First-principles data

gamma′-Ni3Al (Pm-3m), Mn substituting for Al, 1 in 8 / DFT (PBEsol) / substitution energy: 1.53 eV
monoclinic Rb$_{2}$Ag$_{4}$S$_{3}$ (C2/m, #12), S-site Sb (Sb$_{\mathrm{S}}$) (site 3 of 3), 1 out of 12 / DFT (r2SCAN) / substitution energy: 1.90 eV
orthorhombic La$_{2}$Au$_{3}$Ag (Fmmm, #69), Au-site In (In$_{\mathrm{Au}}$) (site 1 of 2), 1 out of 18 / r2SCAN+SOC (remark: doubtful: it includes the strain energy of another functional's geometry) / substitution energy: 0.16 eV
tetragonal HfTi$_{2}$NbN$_{4}$ (P4mm, #99), Ti-site Fe (Fe$_{\mathrm{Ti}}$) (site 1 of 2), 1 out of 8 / DFT (r2SCAN) (remark: doubtful: it includes the strain energy of another functional's geometry) / substitution energy: 3.44 eV
palmierite-type Ba$_{3}$Nb$_{2}$O$_{8}$ (R$\bar{3}$m, #166), O-site Si (Si$_{\mathrm{O}}$) (2-fold site), 1 out of 32 / hybrid DFT (HSE06) / substitution energy: 8.05 eV
orthorhombic MgInVO$_{4}$ (Imma, #74), In-site Cd (Cd$_{\mathrm{In}}$), 1 out of 4 / DFT (r2SCAN) (remark: doubtful: the cell's symmetry or starting geometry may have kept it from a lower structure) / substitution energy: 1.09 eV
Ca2GaAl2 (C2/m), Sn substituting for Ga, 1 in 6 / hybrid DFT (HSE06) / substitution energy: -0.05 eV
Ta2AlC MAX phase (P63/mmc), Co substituting for Ta, 1 in 16 / MS0 (remark: doubtful: it includes the strain energy of another functional's geometry) / substitution energy: 2.35 eV
hexagonal NiNbP$_{2}$ (P6$_{3}$/mmc, #194), Nb-site W (W$_{\mathrm{Nb}}$), 1 out of 8 / hybrid DFT (HSE06) / substitution energy: 1.10 eV
perovskite ZnGeO$_{3}$ (Pnma, #62), Ge-site Cu (Cu$_{\mathrm{Ge}}$), 1 out of 8 / DFT (PBEsol) / substitution energy: 5.06 eV
tetragonal FeSi$_{2}$, Si-site Nb (Nb$_{\mathrm{Si}}$), 1 out of 16 / MACE-MPA-0 (machine-learned potential) / substitution energy: 0.88 eV
Mo4Co4GeSi3 (C2), Al substituting for Si (site 1 of 2), 1 in 9 / r2SCAN+SOC (remark: doubtful: it includes the strain energy of another functional's geometry) / substitution energy: 0.10 eV
orthorhombic SnSi$_{5}$C$_{4}$Ge$_{2}$ (Pmm2, #25), C-site B (B$_{\mathrm{C}}$) (site 1 of 4), 1 out of 16 / r2SCAN+D3(BJ)-ATM (remark: doubtful: it includes the strain energy of another functional's geometry) / substitution energy: -0.53 eV
cubic ScN, Sc-site Re (Re$_{\mathrm{Sc}}$), 1 out of 16 / hybrid DFT (HSE06) / substitution energy: 4.71 eV
chalcopyrite CuGaTe$_{2}$ (I$\bar{4}$2d, #122), Ga-site Pd (Pd$_{\mathrm{Ga}}$), 1 out of 10 / MACE-MPA-0 (machine-learned potential) / substitution energy: 0.83 eV
orthorhombic Rb$_{2}$SnAs$_{2}$ (Ibam, #72), As-site Te (Te$_{\mathrm{As}}$), 1 out of 12 / r2SCAN+D3(BJ)-ATM (remark: doubtful: it includes the strain energy of another functional's geometry) / substitution energy: -0.15 eV
Cu3Au-type Pt$_{3}$Sn, Sn-site Ca (Ca$_{\mathrm{Sn}}$), 1 out of 8 / hybrid DFT (HSE06) / substitution energy: -0.44 eV
monoclinic HfZr$_{2}$Ti$_{3}$N$_{6}$ (P2/m, #10), N-site B (B$_{\mathrm{N}}$) (next to 4 Ti and 2 Zr), 1 out of 12 / MACE-MPA-0 (machine-learned potential) / substitution energy: 1.54 eV
trigonal HfZrCN (P3m1, #156), Hf-site Ta (Ta$_{\mathrm{Hf}}$) (next to 6 C), 1 out of 8 / DFT (r2SCAN) / substitution energy: 0.34 eV
6R-TaSe$_{2}$, Ta-site Mn (Mn$_{\mathrm{Ta}}$) (site 2 of 2), 1 out of 8 / r2SCAN+rVV10 / substitution energy: 1.20 eV
monoclinic AgHS (C2/m, #12), S-site Se (Se$_{\mathrm{S}}$), 1 out of 16 / hybrid DFT (HSE06) (remark: doubtful: it includes the strain energy of another functional's geometry) / substitution energy: 0.18 eV
hexagonal RbTe (P$\bar{6}$2m, #189), Te-site Bi (Bi$_{\mathrm{Te}}$) (site 2 of 2), 1 out of 18 / r2SCAN+rVV10 / substitution energy: 1.58 eV
Hf3N (R-3c), Zr substituting for Hf, 1 in 24 / r2SCAN+SOC (remark: doubtful: it includes the strain energy of another functional's geometry) / substitution energy: 0.01 eV
Zr5Co2Ga (I4/mcm), Zn substituting for Ga, 1 in 4 / DFT-LDA (remark: doubtful: it includes the strain energy of another functional's geometry) / substitution energy: 0.89 eV
trigonal TaSn$_{2}$SSe$_{5}$ (P3m1, #156), Sn-site Sb (Sb$_{\mathrm{Sn}}$) (next to 6 Se), 1 out of 8 / MACE-MPA-0 (machine-learned potential) (remark: doubtful: it includes the strain energy of another functional's geometry) / substitution energy: 0.58 eV
orthorhombic InGa$_{3}$P$_{4}$ (Amm2, #38), In-site Cd (Cd$_{\mathrm{In}}$), 1 out of 4 / DFT (r2SCAN) / substitution energy: 1.20 eV
CaCo3B2 (P6/mmm), Lu substituting for Ca, 1 in 6 / DFT (PBEsol) / substitution energy: -1.04 eV
Ca4PdN2 (Cmcm), La substituting for Ca (4-fold site), 1 in 16 / mBEEF (remark: doubtful: it includes the strain energy of another functional's geometry) / substitution energy: -1.13 eV
tetragonal ZrPd$_{5}$Zn$_{4}$ (P4/mmm, #123), Zn-site Al (Al$_{\mathrm{Zn}}$) (site 2 of 2), 1 out of 16 / DFT (PBEsol) / substitution energy: -0.72 eV
Li2MgCl4 (Cmmm), Sb substituting for Mg, 1 in 4 / DFT (r2SCAN) / substitution energy: 5.81 eV
G-phase MnAl$_{12}$, Mn-site Ag (Ag$_{\mathrm{Mn}}$), 1 out of 4 / hybrid DFT (HSE06) (remark: doubtful) / substitution energy: 0.46 eV
monoclinic Ca$_{4}$O$_{3}$F$_{2}$ (C2/m, #12), O-site Cl (Cl$_{\mathrm{O}}$) (6-fold site), 1 out of 9 / DFT (PBEsol) (remark: doubtful: two programs disagree under PBEsol) / substitution energy: 3.54 eV